First-principles data

Task: estimate the PBEsol result for NbZr2Te6 (No. 12).
Answer: calculated bandgap energy 0.0 eV

Q: What does LDA give for thiospinel copper thiochromite (P = 1.5 GPa)?
A: The average DOS within approximately ±0.4 eV of the Fermi level is 0.502 states/eV per atom, the spin polarization P close to the Fermi level is 70.23 % and the largest local magnetic moment (spin contribution) is 2.551 μB.

Task: estimate the MACE-MPA-0 (machine-learned potential) result for TiTa2V5C4 (No. 156) (under biaxial strain of -1.5% in the (0001) plane).
Answer: strain-induced change in total energy 7.054 meV per atom and half-trace of the in-plane stress tensor (compression negative) -6.441 GPa

Task: estimate the HSE06@PBE result for Ge2SiCN4O2 (No. 1).
Answer: calculated bandgap energy 5.2 eV

Q: What does PBEsol give for KAgH2O2 (No. 6)?
A: The calculated lowest direct band-gap energy E_dir is 1.095 eV.

Q: What does WC give for La2CoVS6 (P4/mmm)?
A: The average DOS within approximately ±0.2 eV of the Fermi level is 0.666 states/eV per atom, the spin polarization P close to the Fermi level is 76.52 % and the largest local magnetic moment (spin contribution) is 1.133 μB.

Task: estimate the PBEsol result for InGaNAs (No. 156) (+3% [0001] uniaxial strain).
Answer: calculated bandgap energy 0.0 eV

Q: What does PBE give for GaAl4As5 (No. 160) (under biaxial strain of +2.4% in the (0001) plane)?
A: The strain-induced change in total energy is 12.06 meV per atom and the half-trace of the in-plane stress tensor (compression negative) is 3.320 GPa.

Q: What does PET-OMAD-S (machine-learned potential) give for Zr4CBi4 (No. 139) (remark: without LO-TO splitting)?
A: The highest Γ-point phonon frequency is 349 1/cm.

Task: estimate the PBEsol result for Sc2Zr2O7 (No. 227).
Answer: G_Hill 81.87 GPa, VRH Young's modulus 212.5 GPa, stiffness matrix element C11 332.9 GPa, stiffness matrix element C12 96.27 GPa and stiffness matrix element C44 63.76 GPa

Q: What does EAM (force field) give for Fe5Co4Ni (No. 123) (under biaxial strain of -0.5% in the (001) plane)?
A: The strain-induced change in total energy is 0.200 meV per atom and the half-trace of the in-plane stress tensor (compression negative) is -0.554 GPa.

Task: estimate the PBEsol result for TaNbSb2 (No. 1) (56% unlike-species pairs, P1 ordering).
Answer: ΔE relative to the Imm2 configuration 0.177 meV per atom